First-principles data

Task: estimate the ωB97M-V/SMD//B3LYP-D4 with no outer waters and a literature proton hydration energy result for the aqueous half-reaction [Cu(C<sub>6</sub>H<sub>4</sub>O<sub>2</sub>)<sub>2</sub>]²⁻ + e⁻ → [Cu(C<sub>6</sub>H<sub>4</sub>O<sub>2</sub>)<sub>2</sub>]³⁻ (ligand, in any protonation state: catecholate) (remark: this method missed its lab check; the method's mean absolute error on like measurements is 0.49 V).
Answer: standard half-cell reduction potential versus SHE -1.30 V

Task: estimate the ωB97M-V/SMD//B3LYP-D4 result for the aqueous cleavage of the Ge-O bond of GeH(SiH3)2-OH (a cluster model of SiGe) by F⁻ (3 further explicit waters, etchant at 1 mol/L, associative path) (remark: this method missed its lab check; the change with temperature is unreliable; rough, as its top isn't a saddle).
Answer: ΔG‡ at 80 °C (maximum rise in G from the reactants or any prior minimum) 98.1 kJ mol⁻¹ and log10 k (Eyring, per bond, k in s⁻¹, 80 °C, 1 M etchant) -1.6

Q: What does PBE0-D3(BJ)/SMD//B3LYP-D4 give for the Si–Si bond-breaking reaction of NH<sub>4</sub>⁺/F⁻ with SiH(SiH<sub>3</sub>)(OH)-SiH<sub>3</sub>, a cluster model for silicon, in water (reactants plus 3 explicit H2O, preformed etchant complex conc. 1 M, associative mechanism) (remark: this method missed its lab check)?
A: The relative Gibbs energy of the post-reaction complex (25 °C, separated reactants as zero) is -55.0 kJ mol⁻¹.

Task: estimate the DFT-r2SCAN result for an extra Pd atom in hydrogenated amorphous silicon carbonitride (SiCN:H) with 39% H (mean over cells' lowest sites) (remark: not checked against measurements; the glass is a bond-switching model).
Answer: trap level E<sub>t</sub> − E<sub>v</sub> (0/2+) 0.36 eV and trap level E<sub>t</sub> − E<sub>v</sub> (1-/0) 3.24 eV

Task: estimate the PBE0-D3(BJ)/SMD//B3LYP-D4 result for Si–Si bond oxidation by H<sub>2</sub>SO<sub>5</sub> in water at a SiHF-Si edge site of the H-capped Si10 cage cluster modeling Si(100) (3 additional explicit water molecules, 1 M preassociated etchant, stepwise oxidation) (remark: this method missed its lab check).
Answer: relative Gibbs energy of the pre-reactive complex (25 °C, separated reactants as zero) 30.2 kJ mol⁻¹, G<sub>rel</sub> of the Si–O bond-forming, H-transfer transition state TS1 (25 °C, zero at separated reactants) 89.1 kJ mol⁻¹, ΔG of the adduct intermediate with respect to the separate reactants at 25 °C 79.8 kJ mol⁻¹, Gibbs energy at 25 °C of the second activated complex (formation of Si–O, scission of Si–Si and O–O, transfer of hydrogen) taking the separated reactants as zero 89.2 kJ mol⁻¹ and relative Gibbs energy of the post-reaction complex (25 °C, separated reactants as zero) -453.3 kJ mol⁻¹

Task: estimate the TASK on r2SCAN geometries result for InAlP2 (P-4m2) with Be on 3.12% of the In sites (3.4×10²⁰ cm⁻³) (ordered alloy, periodic array of neutral dopants, at the undoped r2SCAN lattice, no spin-orbit coupling) (remark: the same calculation in HSE06 missed its lab check; the band edge that is followed isn't the host's outermost in this method).
Answer: calculated band gap change of the undoped host at the same hole concentration in a jellium background 0.016 eV

Task: estimate the PBE0-D3(BJ)//ωB97X-D3(BJ) result for the gas-phase dissociative electron attachment e⁻ + Ti(tBu)(OMe)3 → Ti(OMe)3⁻ + tBu (remark: not checked against measurements).
Answer: thermochemical threshold at 0 K 2.02 eV

Task: estimate the HSE06-D3(BJ) on r2SCAN+rVV10 geometries result for a bilayer of WSiGeN4 (N-Si-N-W-N-Ge-N from the bottom) in AbBcBbA BaAcAaB stacking (sites lettered from the bottom, anions in capitals) (remark: not checked against measurements).
Answer: potential step (top vacuum minus bottom vacuum) -1082.0 mV

Q: What does DFT-HSE06 give for a Mg–Ti defect pair (MgHf–TiHf) in HfO<sub>2</sub> (space group No. 29) (charge -1, spin 1/2, about C1 symmetry, nucleus: Mg with 7 O at 2.08 to 2.46 Å, part of the defect, 2.08 Å from the atom with the most spin) (remark: this charge is never the stable one; the electron may be partly the host's own; the isotropic part lacks core polarization)?
A: The smallest-magnitude principal value of the ²⁵Mg hyperfine tensor is 2.43 MHz, the ²⁵Mg HFC principal component A<sub>ii</sub> (middle in magnitude) is 3.17 MHz and the largest-magnitude ²⁵Mg A-tensor eigenvalue is 3.19 MHz.

Q: What does r2SCAN+rVV10 give for antipolar orthorhombic (Pbca) ZrO2 (clamped to the polar phase's (101) plane at +3% biaxial strain, in its own lowest orientation) (remark: not checked against measurements)?
A: The min(a<sub>pc</sub>, b<sub>pc</sub>, c<sub>pc</sub>) is 5.126 angstrom, the median of the three pseudocubic lattice parameters is 5.171 angstrom and the longest pseudocubic lattice constant is 5.213 angstrom.

Q: What does r2SCAN on HSE06 geometries give for an Al–N defect pair (AlZr–NO) in HfZrO<sub>4</sub> (space group No. 7) (polar orthorhombic phase, Hf and Zr in alternate (001) planes, charge -1, spin 1/2, on the O site with 1 Hf and 2 Zr at a mean 2.11 Å, about C1 symmetry, nucleus: O with 1 Al at 2.01 Å, 1 Zr at 2.01 Å and 1 Hf at 2.12 Å, 2.64 Å from the atom with the most spin) (remark: in a test radical the isotropic part was over 25% off the all-electron value)?
A: The ¹⁷O isotropic hyperfine coupling constant is -8.95 MHz and the anisotropic part b of the ¹⁷O hyperfine interaction (A∥ = a<sub>iso</sub> + 2b) is -4.67 MHz.

Q: What does r2SCAN+rVV10 on r2SCAN geometries give for an Sn atom inserted into amorphous La<sub>2</sub>O<sub>3</sub> (q = 0, ensemble mean over amorphous models, lowest-energy site in each) (remark: not checked against measurements; a learned potential made the glass; the glass settled further in some cells)?
A: The insertion energy relative to bulk Sn is 1.09 eV and the solution energy with a gas-phase Sn atom as reference is -2.30 eV.

Q: What does r2SCAN+rVV10 give for a Mo atom (in ClMoO2; bonded to 2 O and Cl, and to C of the surface) of the adsorbed product of the step C-H* + MoO2Cl2 → C-MoO2Cl* + HCl on diamond(111), with one H on each top C atom (coverage 1.14 per nm²) (remark: the product may have lower forms)?
A: The Mo-O bond distance is 1.68 angstrom, the Mo-Cl bond distance is 2.29 angstrom, the distance from adsorbate Mo to the bonded surface C atom is 2.25 angstrom and the height along the surface normal, measured from the adsorbate-free slab's topmost heavy atom is 2.3 angstrom.

Q: What does DD-PBE0 on HSE06 geometries give for an In–vacancy defect pair (InGa–VO) in beta-Ga<sub>2</sub>O<sub>3</sub> (charge: +1 e, spin: 1/2, sites: Ga (CN 4, avg. Ga–O 1.84 Å) and O (CN 3, avg. O–Ga 1.91 Å), point group: ~Cs) (remark: this charge is never the stable one)?
A: The total spin population on the Ga atoms is 0.17 electrons, the total spin population on the In atoms is 0.44 electrons and the total spin population on the O atoms is 0.39 electrons.

Task: estimate the DFT-HSE06 result for a S–vacancy defect pair (SAs–VGa) in ZB GaAs (most stable geometry for each charge state) (remark: the spin is unsure; it may have changed its form).
Answer: ε(0/-1) − E<sub>VBM</sub> at -2% (001) biaxial strain, lowest-energy orientation 0.129 eV

Task: estimate the harmonic transition-state theory on r2SCAN+rVV10//rev-vdW-DF2 result for dissociation of adsorbed CHCHCCHCCHCH into adsorbed CHCHCCHC and C<sub>2</sub>H<sub>2</sub> on Al/Cu-terminated η2-CuAl(001) (axis setting b < c < a) (remark: the same calculation in rev-vdW-DF2 missed its lab check on barriers).
Answer: log10 of the forward rate constant in s⁻¹ at 200 °C -8.0, log10 of the forward rate constant in s⁻¹ at 300 °C -4.3, log10 of the forward rate constant in s⁻¹ at 400 °C -1.7 and base-10 logarithm of the per-site reverse rate constant in s⁻¹ at 300 °C and unit coverages 4.6